[WO(C4H4O6)(OH)2(H2O)]⁰(aq), distorted octahedral, singlet, ligand bound by 1 alcohol O and 1 carboxyl O, protonated at alcohol O and carboxyl O; ligand, in any protonation state: L-tartrate | ωB97M-V/SMD//B3LYP-D4 with no outer waters | Wiberg bond order from W to the ligand's alcohol O 0.77 | W–O(carboxyl) Wiberg bond index 0.51 | Wiberg bond order between W and the oxo ligand 1.81 | WBI_min(W–OH) 0.90 | highest WBI among the W–OH bonds 0.92 | W–O(water) Wiberg bond order 0.20